We ran r²SCAN on HfTiO4 (space group Pmmm) (-2% biaxial strain in the (001) plane) and found that its mean biaxial stress (tension positive) is -13.59 GPa.
When RbCuAlN$_{2}$ (space group P$\bar{4}$m2) (+1% biaxial strain in the (001) plane, other dimensions held) is calculated with PBE (remark: doubtful), the mean biaxial stress (tension positive) is 1.260 GPa.
We ran PBE on SnGe$_{2}$SeTe$_{2}$ (space group Imm2) (+3.6% biaxial strain in the (001) plane) and found that its mean biaxial stress (tension positive) is 2.888 GPa.
When TlTe (space group I4/mcm) (+1% biaxial strain in the (100) plane) is calculated with PBE, the mean biaxial stress (tension positive) is 0.445 GPa.
When SnPb$_{2}$Si$_{3}$Ge$_{6}$ (space group P31m) (-2.4% biaxial strain in the (0001) plane) is calculated with WC, the mean biaxial stress (tension positive) is -3.480 GPa.
We ran r²SCAN on HfSiSe (space group P4/nmm) (+2% biaxial strain in the (001) plane) and found that its mean biaxial stress (tension positive) is 4.221 GPa.
When PdAu$_{4}$ (space group C2/m) (+3% biaxial strain in the (010) plane) is calculated with PBEsol, the mean biaxial stress (tension positive) is 4.415 GPa.
When Si$_{3}$Ge$_{3}$N$_{8}$ (space group Pm) (-2.4% biaxial strain in the (001) plane) is calculated with PBE, the mean biaxial stress (tension positive) is -10.06 GPa.